First-principles data

r2SCANh predicts that Ag8FeSb7S8 (Cm) has a largest local moment of 3.09 μ_B and a net magnetization of 0.05 T. DFT-r2SCAN predicts that Ti6O (P-31c) (spin polarisation off) has a ΔEf of -0.89 eV/atom.